rhombohedral AgGaSbCl [R3m, rhombohedral]
functional: PBE+rVV10L
calculated energy band gap: 0.33 eV

trigonal In2AlGaTe4 [P3m1, trigonal]
functional: PBEsol+D3+SOC
calculated energy band gap: 0.26 eV